Simulation summary

Compound  Symmetry  Method  Remark  Volume [Å^3/atom]
B4 S4 Se3 Te1  P1, #1  DFT (LDA)  -  21.5
Cd3 Hg2 Se2 Te3  Cm, #8  DFT-HSE06  -  32.8
Ni1 Se2 Sr1  Cmcm, #63  SevenNet-0 (machine-learned potential)  doubtful: it relaxed to a cell whose proportions differ from the given one's by over 8%  25.3
Fe6 Ni1 Pd1 Pt2  P4mm, #99  PET-OMat-S (machine-learned potential)  -  13.0
LaBi3  I4/mmm  DFT-PBEsol  -  30.3
Ag2 Hg1 O1 Si1 Te3  Cm, #8  SevenNet-0 (machine-learned potential)  -  27.8
Bi1 Fe2 O8 Sb1  Immm, #71  r2SCAN+rVV10  not the ground state  11.5
Cs1 La1 Te2  C2/m, #12  DFT-r2SCAN  -  43.9
Br4 H4 Hf4 S3 Te1  R3m, #160  HSE06+D3  -  18.8
Cu1 O1 Sc3  Cmcm, #63  DFT-PBEsol  -  15.6
Be1 Cr2 Ru4 Sn1  P4/mmm, #123  DFT-PBEsol  -  13.1
BaSrNiSbO6  F-43m  PET-OMAD-S (machine-learned potential)  -  12.4
Ba1 Pd1 Sr3  I4mm, #107  PET-OMAD-S (machine-learned potential)  -  45.0
O4 Pt1 Ti1  I41md, #109  MACE-MPA-0+D3(BJ) (machine-learned potential)  -  10.9
Ta5 Zn1  P2/m, #10  DFT-PBEsol  -  17.0
Br1 Cl3 Cs1 Ge1 Rb1  Amm2, #38  DFT-HSE06  -  34.8
F6 Sr1 Zn2  P-31m, #162  CAM-B3LYP  -  14.3
CoNi4Ag3  Cmmm  EAM (force field)  -  13.7
Pd1 Ta5  P-1, #2  HSE12s  -  17.5
Nb2 Si2 Ta1  P4/mbm, #127  r2SCAN+SOC  -  15.8
As1 Nb1 P1 Ta1  Cm, #8  PET-OMAD-S (machine-learned potential)  -  16.3
Co4 Fe1 Ni2  R3m, #160  DFT-r2SCAN  -  10.8
Ni6In2N  Fm-3m  DFT-PBEsol  -  11.7
Co2 Ge2 Zr1  I4/mmm, #139  DFT-r2SCAN  -  14.4
La3 N3 Pd2 Si2  I4/mmm, #139  PET-OMAD-S (machine-learned potential)  -  17.0
Ca1 Ir2 Zr1  P4/mmm, #123  DFT-r2SCAN  -  18.8
HfTe4  P4/mcc  r2SCAN+SOC  -  32.4
Ag2 Fe1 S2 Se2 Sn1  Pc, #7  PET-OMat-S (machine-learned potential)  not the ground state  24.9
Ni5 V4  I4/mmm, #139  DFT-r2SCAN  -  11.6
ordered Zn0.5Hg0.5Se  Cm, #8  Stillinger-Weber (force field)  -  25.3
Al2 Ru8 Ta1 Zr5  P2/m, #10  DFT-PBEsol  -  15.8
Ta3Nb2Au  Cmmm  SevenNet-l3i5 (machine-learned potential)  -  18.3